{"formula": "LiSnS2", "sg": "P-3m1", "xc": "r2SCAN+rVV10", "net magnetic moment μ [μB per atom]": 0.0}
{"formula": "Tl3SbO4", "sg": "#13", "xc": "r2SCAN+rVV10", "net magnetic moment μ [μB per atom]": 0.0}
{"formula": "CdAgSb2O7", "sg": "#160", "xc": "DFT (r2SCAN)", "remark": "the magnetic order is undecided", "net magnetic moment μ [μB per atom]": 0.0}
{"formula": "U2Pt2In", "sg": "P4/mbm", "xc": "DFT (r2SCAN)", "net magnetic moment μ [μB per atom]": 0.0}
{"formula": "tetragonal BiOI", "sg": "#129", "xc": "vdW-DF3-opt2", "net magnetic moment μ [μB per atom]": 0.0}
{"formula": "TbAsS", "sg": "#64", "xc": "DFT (r2SCAN)", "remark": "4f moments left out", "net magnetic moment μ [μB per atom]": 0.0}
{"formula": "Zn2Ba4SiSb3", "sg": "#8", "xc": "DFT-PBEsol", "net magnetic moment μ [μB per atom]": 0.0}
{"formula": "Mo3P", "sg": "#121", "xc": "DFT-PBE", "net magnetic moment μ [μB per atom]": 0.0}